AuPb4 (space group Fd-3m) by MS2 => density of electronic states g(E) within roughly 0.2 eV on either side of the Fermi level 0.521 states/eV per atom, relative energy E_rel (reference: Ccce structure) 292.1 meV per atom
CuAu-ordered InGaP₂, -2% (001) biaxial strain by HSE06@PBE => theoretical band gap 1.58 eV; vs expt.: unstrained InGaP2 (phase not stated): band gap = 1.8 eV